Computed values

GaY3Si3 (Imm2), neutral gallium-on-silicon antisite defect (Ga_Si) (3-fold site), 35-atom cell, from the pure elements by r²SCAN -> defect formation energy -0.16 eV
Zr2Zn3 (P4/mbm), neutral Zn-on-Zr antisite, 30-atom cell, Zr-rich by HSE (remark: doubtful: it includes the strain energy of another functional's geometry) -> defect formation energy 2.03 eV
CrFe2GaC (P4/mmm), neutral C vacancy, 30-atom cell, from the pure elements by PET-OMat-S (machine-learned potential) -> defect formation energy 0.58 eV
Ti6C5O (C2/m), neutral titanium vacancy (V_Ti) (site 1 of 2), 36-atom cell, from the pure elements by HSE (remark: doubtful: it includes the strain energy of another functional's geometry) -> defect formation energy 7.27 eV
HfSrP2 (R3m), neutral lithium interstitial (Li_i), 28-atom cell, from the pure elements by HSE (remark: doubtful: it includes the strain energy of another functional's geometry) -> defect formation energy -0.45 eV
InCr6Si (Pm-3), neutral silicon vacancy (V_Si), 32-atom cell, from the pure elements by GGA-PBEsol -> defect formation energy 4.51 eV
CuNi4Sc (F-43m), neutral copper-on-scandium antisite defect (Cu_Sc), 24-atom cell, from the pure elements by HSE (remark: doubtful: it includes the strain energy of another functional's geometry) -> defect formation energy 3.53 eV
NiIr3 (P-6m2), neutral iridium vacancy (V_Ir) (next to 12 Ir), 36-atom cell, Ir-rich by GGA-PBEsol -> defect formation energy 1.23 eV
Ga4SrBaO8 (P-31m), neutral lithium interstitial (Li_i), 42-atom cell, from the pure elements by r²SCAN -> defect formation energy 0.82 eV
LiLuPdGe (F-43m), neutral Li-on-Ge antisite, 32-atom cell, from the pure elements by HSE (remark: doubtful: it includes the strain energy of another functional's geometry) -> defect formation energy 2.59 eV
Al8Mn4Ca (Immm), neutral calcium-on-aluminum antisite defect (Ca_Al) (12-fold site), 26-atom cell, from the pure elements by LAK (remark: doubtful: it includes the strain energy of another functional's geometry) -> defect formation energy 0.10 eV
TiHfTe4 (P-3m1), neutral tellurium vacancy (V_Te) (site 1 of 4), 36-atom cell, from the pure elements by rev-vdW-DF2 -> defect formation energy 2.25 eV
Co3CuY2Ge4 (P-4m2), neutral boron interstitial (B_i), 30-atom cell, from the pure elements by r²SCAN (remark: doubtful) -> defect formation energy 1.53 eV
CuNiV2 (P4/mmm), neutral vanadium-on-nickel antisite defect, 36-atom cell, from the pure elements by r²SCAN -> defect formation energy 1.09 eV
Zn3CoMg2 (R-3m), neutral magnesium-on-zinc antisite defect (Mg_Zn), 24-atom cell, from the pure elements by SCAN (remark: doubtful: it includes the strain energy of another functional's geometry) -> defect formation energy 0.64 eV
Al5GaN4P2 (P3m1), neutral aluminum-on-phosphorus antisite defect (Al_P) (next to 4 Al), 36-atom cell, from the pure elements by AM05 (remark: doubtful: it includes the strain energy of another functional's geometry) -> defect formation energy 2.13 eV
Mo2VO6 (P42/mnm), neutral Mo-on-V antisite, 36-atom cell, from the pure elements by r²SCAN -> defect formation energy 2.33 eV
MoNb2CN2 (P3m1), neutral nitrogen-on-carbon antisite defect (N_C), 24-atom cell, from the pure elements by r²SCAN -> defect formation energy -1.10 eV
Mn2CoPtNi2Al2 (P-4m2), neutral Al-on-Pt antisite, 32-atom cell, from the pure elements by MACE-MPA-0 (machine-learned potential) -> defect formation energy 1.13 eV
InTi4N2S (P-6m2), neutral titanium vacancy (V_Ti) (site 2 of 2), 32-atom cell, from the pure elements by r²SCAN+rVV10 -> defect formation energy 2.97 eV
AlPd5Pt2 (Pbam), neutral palladium-on-aluminum antisite defect (Pd_Al), 32-atom cell, from the pure elements by r²SCAN+SOC (remark: doubtful: it includes the strain energy of another functional's geometry) -> defect formation energy 2.52 eV
NbMoPt2Al4 (Pmm2), neutral Nb-on-Mo antisite, 32-atom cell, from the pure elements by HSE (remark: doubtful: it includes the strain energy of another functional's geometry) -> defect formation energy -0.99 eV
SnGaZr4N2 (P-6m2), neutral nitrogen vacancy (V_N), 32-atom cell, from the pure elements by optB88-vdW (remark: doubtful: it includes the strain energy of another functional's geometry) -> defect formation energy 4.63 eV
D019 Mg3Y (P63/mmc), neutral H interstitial, 24-atom cell, Mg-rich by r²SCAN -> defect formation energy -0.51 eV